| formula | space group | case | functional | remark | result |
|---|---|---|---|---|---|
| magnesium gallium tin nitride (MgGaSnN3) | Cc | point defect Ga_Sn (q = 0), 36-atom cell, from the pure elements | HSE06 | doubtful: it includes the strain energy of another functional's geometry | E$_{form}$ 1.14 eV |
| ScNi$_2$P$_2$ | I4/mmm | (100) surface, 7.4 Å thick film | PBEsol | - | work function 4.33 eV |
| ScPdNiGa | F-43m | - | PBEsol | - | C44 57.05 GPa; Hill-averaged Poisson ratio 0.382; polycrystalline longitudinal sound velocity 4.949 km/s; S-wave velocity of the polycrystalline material 2.163 km/s; Debye temperature (elastic) 298.3 K |
| Sn$_3$Ge$_5$ | Pmm2 | Al on the Sn site (site 1 of 3), 1-in-12 replacement | PBEsol | - | substitutional energy 0.01 eV |
| Hf$_3$PtS$_4$Te$_4$ | P2/m | - | r²SCAN+D3(BJ) | - | mean layer spacing 6.643 Å |
| Hg$_2$ZnS$_3$ | Cmc2$_1$ | - | r²SCAN+D3(BJ)+SOC | - | reciprocal of the direction-averaged inverse hole effective mass 0.243 m_e |
| Nb$_3$Ir$_5$ | Amm2 | - | HSE06 | - | electronic DOS in a window of about ±0.4 eV centered on the Fermi energy 0.466 states/eV per atom |
| SnGe3Se8 | C2 | - | HSE06 | - | unit-cell parameter a 8.598 Å; lattice parameter b 9.695 Å; c-axis lattice parameter 8.608 Å |
| Sr3PdP4 | Immm | (100) surface, 11.5 Å film | PBEsol | - | electronic DOS in a window of about ±0.2 eV centered on the Fermi energy 0.521 states/eV per atom |
| Co4Pt5Zn | P4/mmm | Fe substituting for Pt (site 1 of 3), 10% Fe | PBEsol+DMFT | - | largest local d moment surviving at long times in the paramagnet 2.530 μB; max. d-shell μ$_{inst}$ 2.779 μB |
| HfSTe | P2/m | sheet, 1 layer | LDA | doubtful: it includes the strain energy of another functional's geometry | heat of formation -1.17 eV per atom |
| Ga$_2$GeO$_5$ | Pnnm | S on the O site (site 2 of 4), 1-in-20 replacement | LDA | - | theoretical largest energy gap near the Fermi level 2.007 eV; theoretical E$_{LUMO}$ − E$_{HOMO}$ 2.007 eV |
| YCo$_2$Zn$_{10}$ | C2/m | neutral antisite Zn on the Co sublattice, 26-atom host supercell | SOGGA | - | electronic DOS in a window of about ±0.4 eV centered on the Fermi energy 0.462 states/eV per atom; spin polarisation near the Fermi level -16.05 %; net μ$_{spin}$ per cell 3.162 μB; largest on-site spin moment 1.272 μB |
| TiRh$_2$ | Pnma | (010) surface, 8.2 Å thick film | r²SCAN+SOC | - | electronic DOS in a window of about ±0.2 eV centered on the Fermi energy 0.739 states/eV per atom |
| CsThS2F | P21/m | - | PBEsol | - | atomic volume 30.7 Å^3/atom |
| Hg$_2$Zn$_3$S$_4$Se | Cm | Sb on the S site (site 3 of 4), 1-in-20 replacement | HSE06 | - | substitutional energy 2.74 eV |
| Pd$_2$Ni$_6$N | - | (111) slab, ~8 Å thick, indexed on the ordered crystal's axes | r2SCAN | - | electronic DOS in a window of about ±0.2 eV centered on the Fermi energy 1.273 states/eV per atom |
| SrPt$_2$Si | P6$_2$22 | (11-20) surface, 10.3 Å thick film | HSE12s | - | electronic DOS in a window of about ±0.2 eV centered on the Fermi energy 0.267 states/eV per atom |
| AgCuNiSn | Ama2 | Au on the Cu site, 1-in-8 replacement | r2SCAN | - | substitutional energy 0.07 eV |
| ω-tungsten diboride | - | Bi on the W site, 25% Bi doping | PBEsol | - | electronic DOS in a window of about ±0.4 eV centered on the Fermi energy 0.244 states/eV per atom |
| Ta$_2$Mo$_3$CrN$_6$ | C2/m | - | PET-OMat-S (machine-learned potential) | - | atomic volume 10.1 Å^3/atom |
| KAgF3 | Pnma | (100) surface, 6.2 Å film | r2SCAN | - | work function 6.32 eV |
| Hg$_2$Zn$_2$S$_2$TeSe | Cm | - | HSE06 | - | theoretical bandgap 0.66 eV |
| Sn2S3Se | P3m1 | Al substituting for Sn (next to 6 S), 1 in 8 | rev-vdW-DF2 | doubtful | net μ$_{spin}$ per cell 0.019 μB; largest on-site spin moment 0.002 μB |
| KRuO$_3$ | P2$_1$/c | - | N12-SX | - | net magnetic moment μ 0.20 μB per atom |
| Nb$_2$Sn | I4/mmm | neutral Nb vacancy, niobium-rich, 27 atoms/cell | PET-OMAD-S (machine-learned potential) | - | E$_{form}$ 1.78 eV |
| InGa2AsSb2 | Cm | - | PET-OMat-S (machine-learned potential) | - | lowest ω$_{opt}$(Γ) (< 0 if imaginary) 45.84 1/cm |
| IrCo$_5$Al$_6$ | C2/m | Cu on the Co site (site 1 of 3), 1-in-15 replacement | vdW-DF2 | doubtful: it includes the strain energy of another functional's geometry | substitutional energy 1.17 eV |
| Ta$_5$CrC$_6$ | P-1 | - | HSE06 | - | electronic DOS in a window of about ±0.4 eV centered on the Fermi energy 0.227 states/eV per atom; spin polarisation near the Fermi level 3.51 %; largest on-site spin moment 2.551 μB |
| RuAl$_{12}$ | Im-3 | - | TASK | - | electronic DOS in a window of about ±0.4 eV centered on the Fermi energy 0.227 states/eV per atom |
| ScCr$_6$Ge$_6$ | P6/mmm | - | r²SCAN+rVV10 | - | electronic DOS in a window of about ±0.4 eV centered on the Fermi energy 0.676 states/eV per atom |
| ZrPtPdIn | F-43m | (110) surface, 9.3 Å thick film | mBEEF | doubtful: it includes the strain energy of another functional's geometry | specific surface energy 1.29 J/m2 |